scandium chromium nitride (ScCrN2) (space group R-3m, no. 166), (10-11) slab, terminated by a half-occupied layer of Sc, with N beneath
functional: r2SCAN
E_CBM − ESS (lowest unoccupied surface state): 0.45 eV
mean in-plane tensile surface stress: 0.7 N/m

Y2CoF8 (space group C2/m), (11-1) surface, ending in F over YF, F and F
functional: r²SCAN+U
E_CBM − ESS (lowest unoccupied surface state): 0.19 eV
mean in-plane tensile surface stress: -0.4 N/m

LaMo2SbO9 (space group C2/c, no. 15), (10-1) slab, Sb-terminated, with a half-occupied layer of O, O, O, Mo, a half-occupied layer of O and MoO beneath
functional: r2SCAN
E_CBM − ESS (lowest unoccupied surface state): 0.12 eV
mean in-plane tensile surface stress: 0.3 N/m

barium zirconium nitride (Ba4ZrN4) (space group P-1, no. 2), (001) slab, Ba-terminated, with BaN2 beneath
functional: r2SCAN
remark: The ionisation energy lies outside the usual range, so it may be wrong
E_CBM − ESS (lowest unoccupied surface state): 1.18 eV
mean in-plane tensile surface stress: 0.7 N/m